1. Pt3S2Se2Te2 (P3m1), N replacing Se (site 1 of 2), 1 in 8: r2SCAN+D3(BJ) substitution energy 3.52 eV
2. CsPH (P1), K replacing Cs (10-fold site), 1 in 12: r2SCAN+D4 substitution energy 0.23 eV
3. YRhPtSi2 (Cmme), Zr replacing Y, 1 in 6: vdW-DF3-opt1 (remark: doubtful: it includes the strain energy of another functional's geometry) substitution energy 1.09 eV
4. IrPtSi (F-43m), As replacing Si, 1 in 8: r2SCAN meta-GGA substitution energy 1.69 eV
5. Pt3Ag5 (R-3m), Au replacing Ag (site 1 of 3), 1 in 20: r2SCAN+D3(BJ) substitution energy 0.00 eV
6. TaTi5C4Si2 (P-3m1), W replacing Ti (site 1 of 3), 1 in 20: DFT (PBEsol) substitution energy 1.15 eV
7. wurtzite GaN (P63mc), Ca substituting for Ga, 1 in 18: GAM substitution energy 1.97 eV
8. delafossite PtCoO2, Nb replacing Co, 1 in 7: r2SCAN meta-GGA (remark: doubtful: two programs disagree under PBEsol) substitution energy -1.40 eV
9. MnO (R-3m), Fe replacing Mn, under -3.6% of biaxial strain in the (0001) plane, 1 in 14: r2SCAN meta-GGA (remark: doubtful: it includes the strain energy of another functional's geometry) substitution energy 1.58 eV
10. Ti3InN (Pm-3m), Fe replacing In, 1 in 8: SOGGA (remark: doubtful: it includes the strain energy of another functional's geometry) substitution energy 0.29 eV
11. Hf2ZrNbS8 (P-3m1), Sb replacing S (site 1 of 4), 1 in 24: HSE06+D3(BJ) substitution energy 3.52 eV
12. TiZrTaSe6, Sn replacing Ti in a sheet, 1 in 4: optPBE-vdW (remark: doubtful: it includes the strain energy of another functional's geometry) substitution energy 2.69 eV
13. Zr3AlN2 (P63/mmc), Hf substituting for Zr (6-fold site), 1 in 24: optB88-vdW (remark: doubtful: it includes the strain energy of another functional's geometry) substitution energy -0.04 eV
14. CuGaSn2O6 (R3), Pb replacing Ga, 1 in 4: r2SCAN meta-GGA substitution energy 2.60 eV
15. Mg4La2PdAu (Amm2), Cu replacing Au, 1 in 4: r2SCAN meta-GGA substitution energy 1.51 eV
16. Cu2SiSSe2 (Cmc2_1), Al replacing Si, 1 in 6: PET-OMat-S (machine-learned potential) substitution energy -1.41 eV
17. SmTlS2 (R-3m), Bi substituting for Sm, 1 in 7: r2SCAN meta-GGA (remark: doubtful: it includes the strain energy of another functional's geometry) substitution energy 2.78 eV
18. rutile GeO2 (P4_2/mnm), Nb replacing Ge, 1 in 16: DFT-LDA (remark: doubtful: it includes the strain energy of another functional's geometry) substitution energy -1.39 eV
19. Ti4GaN2 (Cmcm), Ge replacing Ga, 1 in 6: r2SCAN meta-GGA substitution energy -0.31 eV
20. FeSi-type RuSi, Ti replacing Ru, 1 in 16: SCAN+rVV10 (remark: doubtful: it includes the strain energy of another functional's geometry) substitution energy 0.16 eV
21. LaIrRhAs2 (Cmme), Si replacing As (4-fold site), 1 in 12: PET-MAD-S 1.6 (machine-learned potential) substitution energy -0.52 eV
22. hexagonal WSi2 (P6222), Mg substituting for W, 1 in 9: HSE06 hybrid DFT (remark: doubtful: it includes the strain energy of another functional's geometry) substitution energy 2.72 eV
23. Y3IrPd2Al3 (P31m), Pt substituting for Pd, 1 in 6: optB88-vdW (remark: doubtful: it includes the strain energy of another functional's geometry) substitution energy -0.88 eV
24. Ca3Zn4 (C2/m), Li replacing Zn (8-fold site), 1 in 20: SG4 (remark: doubtful: it includes the strain energy of another functional's geometry) substitution energy 0.46 eV
25. alpha-BaZrP2O8, Cl replacing O (site 2 of 3), 1 in 32: r2SCAN meta-GGA substitution energy 4.51 eV
26. Pd3Ni (I4/mmm), Mn substituting for Ni, 1 in 8: r2SCAN meta-GGA substitution energy -1.48 eV
27. NbS (P3m1), Ga replacing Nb, 1 in 18: DFT (PBEsol) substitution energy 2.32 eV
28. MnRhCoSi (F-43m), Ni replacing Co, 1 in 8: r2SCAN meta-GGA substitution energy 0.08 eV
29. GeSe2 (I-42d), S replacing Se, 1 in 32: DFT-LDA (remark: doubtful: it includes the strain energy of another functional's geometry) substitution energy -0.32 eV
30. MnGa2Se4 (I-4), Cr replacing Mn, 1 in 5: vdW-DF-cx (remark: doubtful: it includes the strain energy of another functional's geometry) substitution energy 0.89 eV
31. Y5NiPb3 (P63/mcm), Co substituting for Ni, 1 in 4: HSE06 hybrid DFT substitution energy 1.15 eV
32. Ba3GaO5 (I4/mcm), F substituting for O (14-fold site), 1 in 20: DFT (PBEsol) substitution energy -3.75 eV